* BaPbHfZrO6 (space group Pmmm), -2% uniaxial strain along [010]: r2SCAN cell volume per atom 14 A^3/atom
* cubic O₂Ti (space group Fm3̄m, cubic): PET-MAD-S 1.6 (machine-learned potential) (remark: without LO-TO splitting) maximum zone-center phonon frequency (no LO-TO splitting) 588 1/cm [experimental value: O2Ti (rutile, P42/mnm): highest zone-centre phonon 826 cm⁻¹ (single crystal, B2g mode)]
* Fe-Co-Mn-Ni compound Fe₃CoMnNi (space group P4mm, tetragonal), +3.6% shear strain between [001] and [110]: MEAM (force field) strain energy per atom 3.551 meV/atom, shear stress 2.725 GPa
* Fe-Sn compound Fe₃Sn (space group P6₃/mmc, hexagonal), spins alternating (0001) planes: r2SCAN (remark: doubtful: it includes the strain energy of another functional's geometry) energy relative to the ferromagnetically initialized state 271.8 meV per Fe atom